Simulation summary

* La$_{2}$PI$_{2}$ in P$\bar{3}$m1: r2SCAN+D4 shear modulus G 13 GPa, elastic modulus (E) 34 GPa
* Mn$_{3}$Ni$_{34}$O$_{40}$ in I4/mmm: r2SCAN+U shear modulus G 100 GPa, elastic modulus (E) 256 GPa
* Zr$_{2}$SiAsPo$_{2}$ in P$\bar{4}$m2: r²SCAN shear modulus G 23 GPa, elastic modulus (E) 58 GPa
* Ga$_{3}$Nb$_{2}$Ti$_{3}$ in P6$_{3}$/mcm: r²SCAN shear modulus G 84 GPa, elastic modulus (E) 211 GPa
* La3NbSb5 in P63/mcm: r2SCAN+rVV10 shear modulus G 38 GPa, elastic modulus (E) 96 GPa
* Pt2NiSn in I4/mmm: r²SCAN shear modulus G 59 GPa, elastic modulus (E) 163 GPa
* Bi$_{3}$Pt$_{2}$Ca$_{3}$ in Cmcm: r²SCAN shear modulus G 26 GPa, elastic modulus (E) 69 GPa
* W$_{2}$VCrO$_{8}$ in C2/m: r2SCAN+U shear modulus G 113 GPa, elastic modulus (E) 292 GPa
* Ta$_{2}$InSe$_{4}$ in Imm2: r2SCAN+rVV10 shear modulus G 27 GPa, elastic modulus (E) 69 GPa
* Rh$_{3}$Ni$_{7}$ in C2/m: r²SCAN shear modulus G 104 GPa, elastic modulus (E) 270 GPa
* MnCo7 in Im-3m: r²SCAN shear modulus G 108 GPa, elastic modulus (E) 273 GPa
* CoCu$_{8}$Ba$_{15}$O$_{24}$ in P1: r2SCAN+U shear modulus G 37 GPa, elastic modulus (E) 96 GPa
* Cr$_{2}$LiB$_{6}$ in P6/mmm: r²SCAN shear modulus G 201 GPa, elastic modulus (E) 443 GPa
* Li3TlCl6 in C2/m: r²SCAN shear modulus G 12 GPa, elastic modulus (E) 30 GPa
* Au$_{2}$Ti in I4/mmm, spin polarization neglected: r²SCAN shear modulus G 38.6 GPa, elastic modulus (E) 108 GPa
* W$_{2}$K$_{2}$O$_{7}$ in P2$_{1}$/c: r²SCAN shear modulus G 32 GPa, elastic modulus (E) 82 GPa
* Re$_{2}$Pr$_{3}$O$_{9}$ in P$\bar{1}$: r²SCAN shear modulus G 68 GPa, elastic modulus (E) 176 GPa
* MnCd$_{15}$Si$_{16}$N$_{32}$ in P1: r²SCAN shear modulus G 97 GPa, elastic modulus (E) 248 GPa
* Zn$_{15}$Cu$_{2}$Ca$_{2}$ in R$\bar{3}$m: GGA-PBEsol shear modulus G 42 GPa, elastic modulus (E) 109 GPa
* ZnMnGeO4 in Pnma: r2SCAN+U+rVV10 shear modulus G 49 GPa, elastic modulus (E) 131 GPa
* Ga$_{2}$In$_{2}$CuSb$_{2}$PTe$_{2}$ in I$\bar{4}$m2: r2SCAN+rVV10 shear modulus G 27 GPa, elastic modulus (E) 70 GPa
* Cs$_{2}$AsTe$_{3}$ in P2$_{1}$/c: r2SCAN+rVV10 shear modulus G 7 GPa, elastic modulus (E) 18 GPa
* fergusonite NbLaO$_{4}$ in C2/c: r2SCAN+U shear modulus G 39 GPa, elastic modulus (E) 104 GPa
* Au in Fm-3m: r2SCAN+rVV10 shear modulus G 22 GPa, elastic modulus (E) 62 GPa [experiment: shear modulus = 28 GPa (fcc, 293 K), Young's modulus = 79 GPa (annealed)]
* RuTa$_{11}$Si$_{24}$ in C2: r²SCAN shear modulus G 153 GPa, elastic modulus (E) 365 GPa
* Ni$_{2}$TbGeP in I4mm: r²SCAN shear modulus G 76 GPa, elastic modulus (E) 193 GPa
* BiRhNa in P4/nmm: r²SCAN shear modulus G 15 GPa, elastic modulus (E) 40 GPa
* Au$_{2}$C$_{3}$S$_{3}$ in C2/m: r²SCAN shear modulus G 14 GPa, elastic modulus (E) 37 GPa
* Nb$_{2}$Si in I4/mcm: r²SCAN shear modulus G 107 GPa, elastic modulus (E) 274 GPa
* Ca$_{4}$Zr$_{4}$Ge$_{7}$RuO$_{28}$ in P1: r²SCAN shear modulus G 51 GPa, elastic modulus (E) 134 GPa
* Ni2FeO4 in Fd-3m: r2SCAN+U shear modulus G 57 GPa, elastic modulus (E) 155 GPa
* WB$_{26}$N$_{27}$ in Cm: r²SCAN shear modulus G 84 GPa, elastic modulus (E) 205 GPa